Computed values

formula  space group  system  method  result
AlZn2Rh4Hf  P4/mmm  indium dopant on an aluminum site, 1 in 4  r2SCAN meta-GGA  N(E) within ~0.4 eV of EF 0.234 states/eV per atom
Sn6CuAu2Ni3  P-3m1  neutral gold monovacancy, 36-atom cell  r2SCAN+rVV10  N(E) within ~0.4 eV of EF 0.426 states/eV per atom
NiCuSn2  P-3m1  Pb substituting for Sn, 1 in 18  HISS  N(E) within ~0.4 eV of EF 0.291 states/eV per atom
Y4CNS2  P-3m1  -  MN15-L  N(E) within ~0.4 eV of EF 0.247 states/eV per atom
Co9V2Ti  P4/mmm  -  DFT-LDA  N(E) within ~0.4 eV of EF 1.159 states/eV per atom
Al4Cu7CoMn4  P-43m  -  GGA-PBEsol  N(E) within ~0.4 eV of EF 0.460 states/eV per atom; spin polarization near EF -22.84 %; maximum local spin moment 3.205 μ_B; E_mix (ref. MnCo2Al and MnCu2Al, both Fm-3m) 10.88 meV/atom
hexagonal Laves phase Os2Gd  -  -  r2SCAN meta-GGA  N(E) within ~0.4 eV of EF 0.876 states/eV per atom; spin polarization near EF 3.36 %; maximum local spin moment 7.163 μ_B
NbAu2  I4/mmm  -  HSE06 hybrid DFT  N(E) within ~0.4 eV of EF 0.569 states/eV per atom
Zn8Cu  I4/mmm  indium dopant on a zinc site (next to 2 Cu and 10 Zn), 1 in 24  r2SCAN meta-GGA  N(E) within ~0.4 eV of EF 0.304 states/eV per atom
NbTaTi2C4  R-3m  -  r2SCAN meta-GGA  N(E) within ~0.4 eV of EF 0.287 states/eV per atom
La3Cu8Zn  P3m1  neutral La-on-Cu antisite (next to 6 Cu and 6 La), 36-atom cell  GGA-PBEsol  N(E) within ~0.4 eV of EF 0.576 states/eV per atom
In4AlN2As3  Cm  Si substituting for In (next to 4 As), 1 in 12  vdW-DF-cx  N(E) within ~0.4 eV of EF 0.115 states/eV per atom